compound	symmetry	system	method	remark	result
NaAgF3	Pm-3m	-	DFT (PBEsol)	-	isotropic aggregate VS 1.781 km s⁻¹; elastic Debye temperature θD 240.9 K; stiffness matrix element C11 118.5 GPa; stiffness matrix element C12 40.54 GPa; stiffness matrix element C44 6.87 GPa
AsBa₂BiLi₂	P6̄m2, no. 187	-	DFT (r2SCAN)	-	volume per atom 30 Å3/atom
Fe9Co2Mn	P4/mmm	-	DFT (PBEsol)	without LO-TO splitting	highest-frequency Γ mode without LO–TO splitting 334 cm-1
hafnium platinum silicide HfPt₃Si₄	Pm, no. 6	-	DFT (r2SCAN)	-	electronic DOS in a window of about ±0.2 eV centered on the Fermi energy 0.317 states/eV per atom
MgNi₈ intermetallic	I4/mmm, no. 139	-	PBEsol+SOC	-	electronic DOS in a window of about ±0.2 eV centered on the Fermi energy 1.580 states/eV per atom; maximum local spin moment 0.491 Bohr magnetons; highest atom-resolved orbital moment mL in absolute value 0.040 Bohr magnetons
iron platinum silicide FePtSi	P6₃/mmc, no. 194	-	DFT (PBEsol)	-	density 11.91 g/cm³; average nearest-neighbor distance ⟨dNN⟩ 2.466 Å; lattice parameter a 4.154 Å; c 5.206 Å; average distance from the Pt site to its 11 nearest neighbors 2.615 Å
Bi₂GeSe₄	R3̄m, no. 166	+1.6% biaxial strain in the (0001) plane	DFT (PBEsol)	-	volume per atom 25 Å3/atom
In3Al2P3As2	R3m	-	DFT (PBEsol)	-	orientationally averaged effective hole mass (harmonic average) 0.169 m_e